When the initial uptake of MoCl5 with no inhibitor on bare Mo(110) versus α-cristobalite SiO2(101) with 4.9 Cl per nm² (precursor at 10 Pa) is calculated with transition-state theory on optB88-vdW//r²SCAN+rVV10 (no better than guessing on published processes) (remark: r2SCAN+rVV10 missed its lab check on sticking probabilities; first steps on ideal surfaces, not a film's selectivity; the limits are for a further step that takes 1 s or no time; this approach missed its lab check on selectivity; uptake on Mo(110) may be too high), the lower limit of log10 of the uptake rate on Mo(110) over that on chlorinated cristobalite (400 °C) is 12.1, the lower limit of log10 of the uptake rate on Mo(110) over that on chlorinated cristobalite (550 °C) is 10.8, the upper limit of log10 of the uptake rate on Mo(110) over that on chlorinated cristobalite (400 °C) is 13.6 and the upper limit of log10 of the uptake rate on Mo(110) over that on chlorinated cristobalite (550 °C) is 14.0.